Simulation summary

Heusler Ni₂NbSn was studied in r2SCAN meta-GGA, where its S-wave velocity VS equals 2.22 km/s.

Within r2SCAN meta-GGA, fluorite-type AuIn₂ is found to have a S-wave velocity VS of 1.47 km/s.